Simulation summary

DFT-PBEsol gives the (110) surface of ZrNi2Sn (Fm-3m) (6.6 Å film) a work function of 4.13 eV.
DFT (LDA) gives the hexagonal Au$_2$Nb(10-10) surface (P6/mmm) (film 12.0 angstroms in thickness) (remark: doubtful: it includes the strain energy of another functional's geometry) a surface energy of 2.41 J/m².
DFT-PBEsol gives the monoclinic GeSiC(010) surface (Cm) (film 6.6 angstroms in thickness) a density of states within about 0.2 eV of the Fermi level of 0.264 states/eV per atom.
DFT-PBEsol predicts that the rhombohedral GaTi$_2$C(11-20) surface (R3m) (film 6.1 angstroms in thickness) has a density of states within about 0.2 eV of the Fermi level of 0.841 states/eV per atom.
DFT-PBEsol gives cubic Zr$_3$HfN (Pm-3m) a volume of 18.2 Å³ per atom.
rVV10 gives an isolated sheet of orthorhombic BiSF (Pnma) (layer number N = 1) a mean distance to the nearest neighbour of 2.486 Å, a height between the outermost atoms of 3.246 Å, a lattice constant a of 4.078 Å and a lattice constant b of 6.642 Å.
rev-vdW-DF2 gives Li substituting for Nb in cubic Nb$_3$Te (Pm-3n) (8.33% Li doping) a density of states within about 0.4 eV of the Fermi level of 0.610 states/eV per atom.
DFT-PBEsol predicts that monoclinic Zn$_2$HgCdTe$_2$Se$_2$ (Pm) has a shear modulus (Hill average) of 17.65 GPa, a Young's modulus (Hill average) of 47.35 GPa, a highest zone-centre vibration of the computed cell of 202.0 cm⁻¹, an energy of mixing from CdHgZn2Te4 and CdHgZn2Se4 in the Pm structure of 11.14 meV/atom, a Poisson's ratio (Hill average) of 0.342 and a longitudinal speed of sound in a polycrystal of 3.407 km/s.
r2SCAN+D3(BJ) predicts that a neutral Al antisite on the Cu site (site 3 of 3) in tetragonal AlZn$_3$Cu$_4$Ca$_2$ (P-4m2) (30-atom host supercell, chemical potentials taken from the elemental phases) has a defect formation energy of 0.09 eV.
DFT-HSE06 gives Si substituting for Ru in L12 Ru$_3$Nb (on 1 of 24 sublattice sites) (remark: doubtful: it includes the strain energy of another functional's geometry) a substitution energy of -1.67 eV.
As measured, undoped HfSiO4 (amorphous) has a band gap of 6.0 eV. DFT-PBEsol predicts that Sn substituting for Si in HfSiO4 (I41/amd) (1 in 8) has a calculated widest gap near the Fermi level of 4.298 eV and a calculated gap between filled and empty levels of 4.298 eV.
DFT-PBEsol gives a neutral In-on-As antisite (site 2 of 4) in InGa4As4Sb (Cm) (30-atom cell, from the pure elements) a defect formation energy of 2.12 eV.
DFT-r2SCAN gives V substituting for Sc in rock-salt ScSe (Fm-3m) (1 in 16) a lattice constant a of 5.456 Å, a mean distance from the doped site to its 6 nearest neighbours of 2.669 Å and a change in volume per atom of -0.285 %.
DFT-PBEsol predicts that Na substituting for Mo in tetragonal MoLa$_2$O$_6$ (I4$_1$/acd) (on 1 of 4 sublattice sites) (remark: doubtful: the cell isn't fully relaxed) has a net spin moment of the cell of 5 μB and a largest spin moment on one atom of 0.788 μB.
DFT-r2SCAN predicts that a (101) film of Ti3Mo2Zn (about 9 Å thick ({310} on the underlying cubic axes), with Nb for the outermost Ti) has a work function of 3.58 eV.
HISS predicts that an isolated sheet of tetragonal PH$_4$Br (P4/nmm) (2L) has an electron affinity of 3.04 eV.